Calculated properties

Crystal; Symmetry; System; Method; Theoretical band gap Eg [eV]
orthorhombic Ti₅Co₆Ni; Immm; external pressure of 1.5 GPa; DFT-LDA; 0.00
triclinic C₂₂H₁₀Cl₄N₂; P1̄; external pressure of 2 GPa; r2SCAN+D3(BJ); 1.41
monoclinic LuBiO₄; P2₁/c; +0.5% [001] uniaxial strain; AK13; 1.51
GeSi5; P2/c; -; DFT (PBEsol); 0.41
cubic TiPtGe; P4̄3m; -; HSE12; 0.00
monoclinic Sr₄Mg₄Ga₃Sn; Pm; -; DFT (PBEsol); 0.00
cubic Ti₆AgIn; Pm3̄; external pressure of 1.5 GPa; AM05; 0.00
Sn2GePb; I-42d; +0.75% uniaxial strain along [001]; DFT-LDA; 0.00
monoclinic mercury(II) cyanamide; P2₁/c; -; hybrid DFT (HSE06); 3.03
tetragonal CrAu₇; P4/mmm; -; DFT (PBEsol); 0.00
triclinic AuCu₂GaS₄; P1; -; GAM; 0.00
monoclinic ZrSeS₄; P2/m; -; DD-RSH-CAM; 1.33